Calculated properties

ScGaF₆ in Fm-3m
functional: r2SCAN
C11: 277 GPa
C12: 29.3 GPa
C44: 25.9 GPa

ZnMoO4 in P2/c
functional: r2SCAN
C44: 40.1 GPa
C55: 69.4 GPa
C66: 13.0 GPa
C15: 14.5 GPa
C25: 12.2 GPa
C35: 6.9 GPa

Sc4MgRh2Pd in R-3m
functional: r2SCAN
C11: 163 GPa
C12: 86.5 GPa
C13: 83.2 GPa
C33: 160 GPa
C44: 38.4 GPa
C14: -1.3 GPa

AgScCr₂O₈ in I-4m2
functional: r2SCAN
C11: 180 GPa
C12: 45.5 GPa
C13: 86.9 GPa
C33: 227 GPa
C44: 24.7 GPa
C66: 13.7 GPa

Se2F in P1
functional: r2SCAN+rVV10
C44: 15.2 GPa
C55: 21.1 GPa
C66: 10.4 GPa
C14: 1.5 GPa
C15: 6.2 GPa
C16: 0.2 GPa

Mg₃Pt₂Ag in Cmmm
functional: r2SCAN
remark: elastically unstable
C11: 199 GPa
C12: 43.7 GPa
C13: 78.0 GPa
C22: 175 GPa
C23: 81.5 GPa
C33: 190 GPa

Ag₂Te₂Se in P-1
functional: r2SCAN+rVV10
C44: 20.4 GPa
C55: 12.7 GPa
C66: 18.6 GPa
C14: -2.8 GPa
C15: -3.9 GPa
C16: 3.9 GPa

La2NiGeO6 in C2/m
functional: r2SCAN+U
C44: 53.3 GPa
C55: 84.6 GPa
C66: 20.2 GPa
C15: -10.3 GPa
C25: -2.3 GPa
C35: -18.4 GPa

Cu2Au in Cmcm
functional: r2SCAN
C11: 178 GPa
C12: 143 GPa
C13: 150 GPa
C22: 199 GPa
C23: 135 GPa
C33: 202 GPa

LaScSe₃ in Pnma
functional: r2SCAN+rVV10
C11: 87.2 GPa
C12: 55.1 GPa
C13: 50.4 GPa
C22: 125 GPa
C23: 49.8 GPa
C33: 127 GPa

LaAuGa₄ in P2₁/m
functional: r2SCAN
C44: 21.0 GPa
C55: 21.6 GPa
C66: 46.7 GPa
C15: 0.4 GPa
C25: 0.0 GPa
C35: 0.0 GPa

Ba₃CaLa₂Te₆ in C2/m
functional: r2SCAN+rVV10
C44: 36.6 GPa
C55: 36.6 GPa
C66: 24.4 GPa
C15: -16.3 GPa
C25: 16.1 GPa
C35: -0.1 GPa

MgHfPd in P4/nmm
functional: r2SCAN
C11: 159 GPa
C12: 78.5 GPa
C13: 69.2 GPa
C33: 102 GPa
C44: 55.2 GPa
C66: 66.3 GPa

Au4Al in P213
functional: r2SCAN
C11: 155 GPa
C12: 137 GPa
C44: 30.4 GPa

CaPdAl₂ in Cmcm
functional: r2SCAN
C11: 148 GPa
C12: 39.0 GPa
C13: 63.7 GPa
C22: 69.4 GPa
C23: 26.4 GPa
C33: 117 GPa

W2NiP3 in C2/m
functional: r2SCAN
C11: 400 GPa
C12: 141 GPa
C13: 133 GPa
C22: 280 GPa
C23: 164 GPa
C33: 411 GPa